With PET-OMAD-S (machine-learned potential), we obtain for hcp iron (No. 194) (ε_[11-20] = +1.5%, uniaxial) an energy relative to the unstrained structure of 2.973 meV/atom and a σ (uniaxial, tension positive) of 6.386 GPa.
With DFT (PBEsol), we obtain for a 2D sheet of ordered W0.5Mo0.5Te2 (-1.5% in-plane uniaxial strain perpendicular to the shortest lattice vector) an energy relative to the unstrained structure of 2.339 meV/atom and an in-plane uniaxial stress (+ tensile, − compressive) of -1.435 N/m.
With DFT (PBE), we obtain for tetragonal BaTiO3 (P4mm) (-1% uniaxial strain along [100]) an energy relative to the unstrained structure of 0.762 meV/atom and a σ (uniaxial, tension positive) of -1.811 GPa.
Calculations on ordered Mo0.25W0.75S2 (No. 44) ((010) biaxial strain, ε = -3%) with PET-MAD-S 1.6+D3(BJ) (machine-learned potential) yield an energy relative to the unstrained structure of 31.79 meV/atom and a mean in-plane stress (negative in compression) of -9.666 GPa.
With EAM (force field), we obtain for Co2Fe3Ni (No. 123) (uniaxially strained by +3% along [001], zero transverse strain) an energy relative to the unstrained structure of 6.062 meV/atom and a σ (uniaxial, tension positive) of 5.617 GPa.
Calculations on cassiterite (stannic oxide) ((001) biaxial strain, ε = +2%) with DFT (PBE) yield an energy relative to the unstrained structure of 7.283 meV/atom and a mean in-plane stress (negative in compression) of 4.831 GPa.
Calculations on W2MoO9 (P-3m1) (-0.75% biaxial strain in the (0001) plane) with DFT (PBEsol) yield an energy relative to the unstrained structure of 1.433 meV/atom and a mean in-plane stress (negative in compression) of -2.245 GPa.
Calculations on O5TiW (No. 38) ((001) biaxial strain, ε = -2.4%) with PET-OMat-S (machine-learned potential) yield an energy relative to the unstrained structure of 26.32 meV/atom and a mean in-plane stress (negative in compression) of -13.66 GPa.